Ga2Al3As3Sb2 (space group I-4m2), (100) surface, 6.2 Å film
functional: PET-MAD-S 1.6 (machine-learned potential)
specific surface energy: 0.71 J m-2